When an O atom (bonded to Mo) of intact adsorbed MoOCl4 on (-111)-oriented monoclinic HfO2 after surface hydroxylation (2.3 × 10¹⁴ terminal and 2.3 × 10¹⁴ bridging OH groups/cm²) (coverage 0.76 × 10¹⁴ cm⁻²) is calculated with HSE06 ΔSCF on r²SCAN+rVV10 geometries (remark: not checked against measurements; partly dissociated, with a bond stretched by over 18%; a bond of the surface opens; less sure, as electrons probably drifted into a level that the hole pulls down), the O 1s CLS vs. Mo-bonded O in gas-phase MoOCl4 is -2.29 eV.
We ran r²SCAN-D4//ωB97X-D3(BJ) on dissociative ionization of gaseous MnOBr2 into MnBr2 + O⁺ + 2 e⁻ by electron impact (remark: not checked against measurements; the double hybrid and the other functionals disagree) and found that its 0 K thermochemical threshold energy is 16.99 eV.
When N migration by the vacancy mechanism in theta-Al2O3 (C2/m) (path: the lowest for long-range travel along one line, on O's site, paired with a vacancy of O, charge +1) is calculated with HSE06 (remark: not checked against measurements), the migration barrier is 3.01 eV.
We ran HISS on V_O–F complex near the a-Al2O3/a-InGaZnO4 interface (d_int = 0.7 Å (in a-InGaZnO4, from interface #2)) (remark: one site in one model; shallow levels aren't counted) and found that its most stable charge state over the full EF range of the a-InGaZnO4 bandgap is 1 e.
When a surface O atom (bonded to H and Si; accepting an H bond from N, donating an H bond to N; level with the surface's top heavy atom; one of 9 alike) of β-Si3N4(0001) slab terminated by 6.0 OH and 6.0 NH per square nanometer of surface is calculated with PBEsol ΔSCF on r²SCAN+rVV10 geometries (remark: its lab check passed, but had no case like this; the surface is metastable, as it has a lower form), the O 1s BE (vs. E_vac, one-point calibration to experiment) is 537.80 eV.
When the aqueous oxidation of the Si-Si bond of Si(OH)2F-SiH3 (a cluster model of silicon) by H2O2 (3 further explicit waters, etchant at 1 mol/L, multistep oxidation) is calculated with r²SCAN-D4/SMD//B3LYP-D4 (remark: this method missed its lab check; in ωB97M-V/SMD it lies below a neighboring minimum, so is no barrier from that side), the Gibbs free energy of the first transition state (Si-O bond formation and H transfer) relative to the separated reactants at 25 °C is 33.5 kJ mol⁻¹.
When the fcc-Rh(111)/melt-quenched-Ti3SiN4/fcc-Rh(111) stack with a barrier of about 10 Å (lowest-energy of 3 small models, layers bottom-up, close-packed directions parallel, leads aligned) is calculated with r2SCAN (remark: this method missed its lab check; a learned potential made the glass), the unrelaxed work of separation at the weakest rigid cut is 3.71 J m⁻², the relaxed separation work at the cut weakest under rigid separation is 3.48 J m⁻², the rigid work of separation between the lower Rh and the Ti3SiN4 is 4.37 J m⁻² and the unrelaxed work of separation of the Ti3SiN4/upper Rh interface is 4.96 J m⁻².
We ran ωB97M-V//ωB97X-D3(BJ) on loss of Cl⁻ from gaseous MoClBr2⁻ to give MoBr2 (remark: not checked against measurements) and found that its E_diss at 0 K is 3.00 eV.